When yttrium disulfide [C2/m] (on the lattice of LuS2) is calculated with HSE06+BSE, the RI at 589 nm (incl. excitons) is 2.820. When TiHfPb2O6 [I4/mmm] is calculated with HSE06+BSE, the RI at 589 nm (incl. excitons) is 2.684.